| Crystal | System | Theory | Remark | avg. tail tilt vs. surface normal [deg] |
|---|---|---|---|---|
| bare rutile TiO2(110) | ordered monolayer of the alcohol C18H38O (R-OH → RO* + H*, R = octadecyl, H* on a surface anion), 3.49 molecules per nm², 2 per cell | rev-vdW-DF2 | this kind of calculation missed its lab check; sensitive to the slab's thickness; such tilts were far too large; protons moved, so the layer isn't quite the equation's product | 53.5 |
| clean Ag(111) single-crystal surface | ordered monolayer of the thiol C11H24OS (R-SH → RS* + ½ H2, R = 11-hydroxyundecyl), 3.97 molecules per nm², 2 per cell | rev-vdW-DF2 | this kind of calculation missed its lab check; without the metal adatoms that real thiolates bind; such tilts were far too large | 48 |
| hydroxylated monoclinic-phase HfO2 (001), bridging OH density 7.6 per nm² | ordered monolayer of the aminosilane C10H17NSi (O-H* + R-SiMe2(NMe2) → O-SiMe2R* + HNMe2, R = phenyl), 2.53 molecules per nm², 2 per cell | rev-vdW-DF2 | this kind of calculation missed its lab check; such tilts were far too large | 43 |
| hydroxylated α-Al2O3(0001), with 15.3 bridging OH per nm² | ordered monolayer of the aminosilane C10H12F5NSi (O-H* + R-SiMe2(NMe2) → O-SiMe2R* + HNMe2, R = pentafluorophenyl), 2.04 molecules per nm², 2 per cell | rev-vdW-DF2 | this kind of calculation missed its lab check; such tilts were far too large | 46.5 |